Simulation summary

We ran B1WC on Bi1 Mg1 Rb1 (P4/nmm) ((110)-plane biaxial strain: -1.5%) (remark: without LO-TO splitting) and found that its top zone-centre optical mode is 252 cm⁻¹.
We ran HSE on Ge2 Hg1 Mg1 P4 (I-4) and found that its heat of formation is -0.21 eV atom⁻¹.
We ran SevenNet-0 (machine-learned potential) on BaSeBr (Immm) (-4.5% uniaxial strain along [010], other dimensions held) and found that its strain energy per atom is 7.690 meV per atom and its uniaxial normal stress (compression negative) is -1.539 GPa.
We ran DFT-LDA on N2 Sr1 Ti1 (R-3m) and found that its density of states N(E) averaged over approximately EF ± 0.2 eV is 0.066 states/eV per atom, its modulus of rigidity (Hill average) is 128.5 GPa, its VRH Young's modulus is 313.3 GPa, its elastic constant C11 is 331.7 GPa, its elastic constant C12 is 100.7 GPa and its elastic constant C13 is 95.06 GPa.
When As2 Au2 Cs1 K3 (Pm) is calculated with r²SCAN, the mean atomic volume is 31.7 Å³/atom.
We ran r²SCAN+rVV10 on Al1 Ga1 Mn4 (Cmmm) (remark: doubtful: the reference from which the result counts may be unsound) and found that its heat of formation is 0.04 eV atom⁻¹.
We ran HSE on Rb2LiIrF6 (Fm-3m) and found that its calculated band gap is 4.44 eV.
When Hg1 Pb1 S4 Zn2 (R3m) is calculated with HSE (remark: without LO-TO splitting), the top zone-centre optical mode is 323 cm⁻¹.
When Mo3 S5 Se1 (Cm) is calculated with r²SCAN+rVV10, the lowest zone-center optical phonon frequency (negative if imaginary) is 81.69 cm⁻¹.
When Ag2 Cu1 Sn1 (P4/mmm) is calculated with HSE, the calculated band gap is 0.00 eV.
We ran PBEsol+DMFT on Y2NiZn (P4/mmm) and found that its maximum long-time d-shell magnetic moment in the paramagnetic phase is 0.078 μ_B, its largest instantaneous d-shell magnetic moment is 1.021 μ_B and its m*/m_band is 1.109.
When Cu8 Ru1 (I4/mmm) is calculated with GGA-PBEsol (remark: without LO-TO splitting), the top zone-centre optical mode is 239 cm⁻¹.
When Mn2 Nb5 (R-3m) is calculated with GGA-PBEsol, the elastic constant C33 is 291.3 GPa, the elastic constant C44 is 80.95 GPa, the Poisson's ratio (Voigt–Reuss–Hill average) is 0.352, the longitudinal wave speed cL in a polycrystal is 5.773 km/s, the shear sound speed (polycrystalline) is 2.758 km/s and the ΘD (elastic) is 371.0 K.
When Co1 Fe1 (Amm2) is calculated with HSE12 (remark: doubtful: it relaxed to a cell whose proportions differ from the given one's by over 8%), the calculated band gap is 0.00 eV. In the lab, Co1 Fe1 (phase not stated) shows a band gap of 0 eV (metallic, no gap).
We ran r²SCAN on Sn2Si3Ge3 (Cm) and found that its mean atomic volume is 24.3 Å³/atom.
When Co2 Ga1 Y3 (P4/mmm) ((001)-plane biaxial strain: -1.5%) is calculated with AM05, the density of states N(E) averaged over approximately EF ± 0.2 eV is 0.609 states/eV per atom, the spin polarization around the Fermi energy is 10.57 % and the largest local spin magnetic moment μ_spin is 0.631 μ_B.